DFT results

optB88-vdW//rev-vdW-DF2 gives CH3NH2 adsorbed on Si-terminated MnP-type RhSi(011) (axes b < a < c) (remark: the same calculation in rev-vdW-DF2 missed its lab check on binding energies) a ΔG_ads (harmonic approximation, 200 °C, 10 Pa) of -0.18 eV, a ΔG_ads (harmonic approximation, 300 °C, 10 Pa) of 0.07 eV and a ΔG_ads (harmonic approximation, 400 °C, 10 Pa) of 0.31 eV. r2SCAN meta-GGA predicts that an O atom (bonded to 2 In and 2 Zn; 3.88 Å from the defect) at interstitial H (charge -1; as a hydroxyl; nearest metals Zn at 2.4 Å, Zn at 2.4 Å, In at 2.7 Å, In at 2.7 Å and Ga at 2.7 Å) in amorphous In-Ga-Zn oxide (In:Ga:Zn = 5:1:3) (remark: not checked against measurements; a learned potential made the glass; it may ionize in a larger cell; metals trap two of the electrons, and in HSE06 such forms are almost never as stable as charge +1; without the cell's charged background, about 0.2 eV higher per unit of positive charge; with the core hole its sign may differ) has an initial-state O 1s core-level shift (CLS) from the mean O binding energy in the defect-free film of 0.17 eV and an O 1s BE shift (initial state only, same atom, defective minus pristine) of -0.18 eV. ωB97X-D3(BJ) gives the abstraction TS for Ga(C₂H₅)₃(g) + OH(g) → Ga(C₂H₄)(C₂H₅)₂(g) + H₂O(g) (on the doublet surface) a bond-breaking C···H distance of 1.36 Å, a Mayer bond order of the breaking C–H bond of 0.56, a length of the developing oxygen–hydrogen bond of 1.28 Å and a Mayer bond order (MBO) of the O–H bond being formed of 0.39. HSE06 on r2SCAN geometries gives tungsten-doped R3m InGaZnO₄ with a dopant concentration of 3.1×10²¹ cm⁻³ (25% of the zinc sites) (ordered uncharged dopants of point symmetry m, crystal with separate gallium and zinc layers, r2SCAN-optimized lattice of the undoped material, spin-orbit effects ignored) (remark: this method missed its lab check; another form is close in energy, and other methods may prefer it) a theoretical host band gap change from the same number of free electrons alone (jellium countercharge, no dopant atoms) of -0.244 eV, an increase in the optical gap ΔEg,opt (undoped host, equal electron density in jellium) of 1.878 eV, an optical mass of the pristine host at the same free-electron density with compensating jellium of 0.610 m0 and an unscreened ħω_p (undoped host, same electron count, jellium background) of 2.63 eV. harmonic transition-state theory on RPBE//rev-vdW-DF2 predicts that the reaction AlH(CH3)2Cl* → Al(CH3)2Cl* + H* on Al-terminated γ-TiAl(110) (remark: a bond is so stretched that an adsorbate may be little more than its pieces; the saddle has no imaginary mode on a rigid slab) has a log10 of the forward rate coefficient in s⁻¹ at 200 °C of 12.2, a log10 of the forward rate coefficient in s⁻¹ at 300 °C of 12.2 and a log10 of the forward rate coefficient in s⁻¹ at 400 °C of 12.2. LAK + Boltzmann transport with a constant mean free path gives B2 HfRu [Pm-3m] (r2SCAN structure) (remark: not checked against measurements) a Δρ⊥/ρ0 (orbital, averaged over three axes, Bλ = 100 T·nm) of 1.0 %, a Δρ⊥/ρ0 (orbital, averaged over three axes, Bλ = 1000 T·nm) of 48 %, an ordinary (orbital) longitudinal magnetoresistance averaged over three axes at a field–mean-free-path product of 100 T nm of 0.060 % and an ordinary (orbital) longitudinal magnetoresistance averaged over three axes at a field–mean-free-path product of 1000 T nm of 0.94 %. r2SCAN-D4/SMD//B3LYP-D4 with no outer waters and a literature proton hydration energy gives the aqueous reaction of [AsO₂(HO₂)₂]⁻ with H₂O to give [AsO₂(HO₂)₂(OH)]²⁻ and H⁺ (ligand, in any protonation state: peroxide) (remark: the same calculation in ωB97M-V/SMD missed its lab check; the method's mean absolute error on like measurements is 4.0 log units) an acid ionization constant (pK_a) at 25 °C of 11.8. ωB97M-V//ωB97X-D3(BJ) predicts that the gas-phase dissociative ionization e⁻ + Si(SiMe3)Cl3 → SiCl3⁺ + SiMe3 + 2 e⁻ (remark: not checked against measurements) has a thermochemical threshold Eth(0 K) of 11.42 eV. BEEF-vdW on rev-vdW-DF2 geometries predicts that an ordered monolayer of the thiol C18H38S (R-SH → RS* + H*, R = octadecyl, H* on a surface anion) on clean monoclinic WO₃(001) (coverage 1.84 molecules nm⁻², 1 per surface cell) (remark: not checked against measurements; protons moved, so the layer isn't quite the equation's product) has a reaction energy per molecule relative to the uncoated surface and gas-phase molecules (negative = favorable) of -1.67 eV. r2SCAN meta-GGA predicts that an In atom (bonded to 6 O; 3.74 Å from the defect) at an O vacancy holding two H (charge +2; as one H on metal and a hydroxyl; the missing O was bonded to 2 In and 2 Zn; nearest metals In at 2.0 Å, Zn at 2.2 Å, In at 2.4 Å, Zn at 2.7 Å and Zn at 3.1 Å) in amorphous indium gallium zinc oxide with an atomic ratio of In:Ga:Zn = 3:1:1 (remark: not checked against measurements; a learned potential made the glass; without the cell's charged background, about 0.2 eV higher per unit of positive charge; with the core hole its sign may differ) has an initial-state In 1s core-level shift (CLS) from the mean In binding energy in the defect-free film of 0.31 eV and an In 1s BE shift (initial state only, same atom, defective minus pristine) of 0.09 eV. HSE06 on r2SCAN geometries gives the intrinsic stacking fault (ISF) on (111) in SiC [F4̄3m, cubic] (hole concentration 2×10²⁰ cm⁻³) (remark: not checked against measurements) a fault energy per unit area of 4.1 mJ/m². ωB97M-V//ωB97X-D3(BJ) gives gaseous AsF5 (name: arsenic pentafluoride) (remark: not checked against measurements) an adiabatic IP (cation fragments into a weakly bound complex) of 13.57 eV, an electron affinity (vertical) of 0.68 eV, an AEA of 2.73 eV and a VDE of the anion of 4.48 eV. rev-vdW-DF2 with spin-orbit coupling gives the AbA-CaC-AbA polytype of 3-layer WSe₂ (stacking written from the bottom layer up, anion sites capitalized, field-effect doping with two symmetric gates, 300 K electronic temperature, no relaxation upon doping, top vacuum referenced to bottom vacuum, both extrapolated to the midpoint between the two surface atomic planes) (remark: the same calculation in r2SCAN+rVV10 missed its lab check) a potential step ΔV at 3×10¹³ cm⁻² electron doping of 0.0 mV. transition-state theory on optB88-vdW//r2SCAN+rVV10 gives tricarbonyl(1,3-cyclohexadiene)ruthenium adsorbed on a full inhibitor layer of acetylacetone (enol) (bound by Hacac + NH2* → C5H7O2* + NH3; 3.4 per nm²), less one molecule per cell, on amorphous Si3N4 with 4.3 NH2 and 4.3 NH per nm² (1.16 nm² cell) (remark: not checked against measurements; one patch of a glass that a learned potential made; the slab has a lower form; with estimated vibrations) an Arrhenius Ea for molecular desorption at 250 °C of 0.87 eV, a log10 of the first-order rate constant for molecular desorption in s⁻¹ at 150 °C of 7.6, a log10 of the first-order rate constant for molecular desorption in s⁻¹ at 250 °C of 9.7 and a log10 of the first-order rate constant for molecular desorption in s⁻¹ at 350 °C of 11.0. GGA-PBEsol predicts that a single adatom of Mo on Cu(111) with one quarter of its top-layer sites taken by Ir (remark: the same calculation in r2SCAN+rVV10 missed its lab check on metal adatoms; the adatom is metastable, as it's lower once it enters or rearranges the surface; the added element's arrangement is assumed) has a ΔE_ads from the free atom (negative = exothermic) of -4.114 eV. B2GP-PLYP-D3(BJ)//ωB97X-D3(BJ) predicts that gaseous MoI3 (name: molybdenum triiodide) (remark: not checked against measurements; probably a little low, as the bonds to iodine come out too short) has an electron affinity (vertical) of 2.26 eV and a VDE of the anion of 3.09 eV. r2SCAN with HSE06 band edges predicts that an interstitial Fe atom in ordered Ga₀.₁₂₅Al₀.₈₇₅N [Cm, monoclinic] (atomically ordered alloy) (remark: a lower state may be missing) has a highest stable charge state of 3 e and a lower end of the stable charge-state range of -1 e. PBEsol on r2SCAN geometries predicts that dissolved Ru in Zr [P63/mmc] (remark: the same calculation in r2SCAN missed its lab check on differences between solutes) has an equilibrium activation energy for diffusion by the vacancy mechanism, relative to its most stable site of 2.83 eV. transition-state theory on r2SCAN+rVV10 gives the reaction O-H* + TiCl4 → O-TiCl3* + HCl at a full inhibitor layer of bis(dimethylamino)dimethylsilane (bound by SiMe2(NMe2)2 + H* → SiC4H12N* + C2H7N; 2.1 per nm²), less one molecule per cell, on non-crystalline SiO₂ with 4.1 surface OH groups per square nanometer (10 Pa gas pressure, 1.45 nm² cell) (remark: not checked against measurements; a higher saddle may lie on the way; an unconfirmed saddle; one patch of a glass that a learned potential made; the reference layer relaxed to a lower form; the slab has a lower form; with estimated vibrations) a kB T² d ln k/dT for the reaction from the adsorbed state at 250 °C of 0.52 eV, a log10 of the forward prefactor in s⁻¹ at 250 °C, with the adsorbed state as the initial state of 13.1, a decadic logarithm of the rate coefficient in s⁻¹ for reaction out of the adsorbed state at 250 °C of 8.1, a log10 kr (reverse reaction, kr in s⁻¹) at 250 °C of 11.5 and a base-10 logarithm of the reactive sticking coefficient, 250 °C of -3.5. transition-state theory on r2SCAN+rVV10 (no better than guessing on published processes) gives the initial uptake of tricarbonyl(trimethylenemethane)ruthenium after the inhibitor thiophene (100 Pa; a layer with a one-molecule gap in each cell wherever it stays) on bare TiN(100) versus amorphous SiO2 with 4.1 OH per nm² (precursor at 10 Pa) (remark: this method missed its lab check on sticking probabilities; first steps on ideal surfaces, not a film's selectivity; one patch of a glass that a learned potential made; the reference surface relaxed to a lower form; the slab has a lower form; this approach missed its lab check on selectivity) a log10 of the uptake rate on TiN(100) over that on SiO₂ at 150 °C of 7.2. scalar-relativistic r2SCAN gives a free pair of neutral niobium and cesium atoms (lowest-lying state found, rV(r)/(Z_1Z_2) in atomic units) (remark: not checked against measurements) a screening function at r = 0.35 Å of 0.0926, a screening function at r = 0.4 Å of 0.0728, a screening function at r = 0.45 Å of 0.0589, a screening function at r = 0.5 Å of 0.0487, a screening function at r = 0.6 Å of 0.0336 and a screening function at r = 0.7 Å of 0.0229. RPBE ΔSCF on r2SCAN+rVV10 geometries gives a surface Ru atom (bonded to 2 H and 9 Ru; 1.2 Å below the adsorbate-free surface's top heavy atom) beside the adsorbed product of the step H2 → H* + H* (H2 dissociates at a bond to H) on Ru(0001) with one hcp-bound O atom per four top-layer Ru atoms (2×2 periodicity) (adsorbate coverage of 0.99 per nm²) (remark: the product may have lower forms) an EB(Ru 3d5/2) (EF = 0, calibrated to one experimental line) of 279.58 eV and a ΔBE(Ru 3d5/2) vs. the substrate peak of -0.42 eV. r2SCAN on r2SCAN+rVV10 geometries gives a surface O atom (bonded to 4 Zn; 1.7 Å below the surface's top heavy atom; one of 6 alike) of (0001) face of wurtzite-structure ZnO after hydroxylation, carrying 5.6 OH bridges per nm² (remark: the slab has an unscreened polarization field) an atoms-in-molecules (AIM) charge on O in the ground state of -1.25 e and an atoms-in-molecules (AIM) charge on O with the core vacancy present and its charge counted of -0.81 e. rev-vdW-DF2//r2SCAN+rVV10 predicts that the reaction [C6H6N]* + Mo(cht)(CO)3 → [C6H6N]Mo(cht)(CO)2* + CO (Mo(cht)(CO)3 = tricarbonyl(cycloheptatriene)molybdenum) at a full inhibitor layer of aniline (bound by aniline + OH* → C6H6N* + H2O; 4.5 per nm²), less one molecule per cell, on non-crystalline Al₂O₃ with 7.2 surface OH groups per square nanometer (lateral cell area: 1.11 nm²) (remark: not checked against measurements; one patch of a glass that a learned potential made; the slab has a lower form) has a ΔEr for non-interacting reactants going to non-interacting products of 1.30 eV.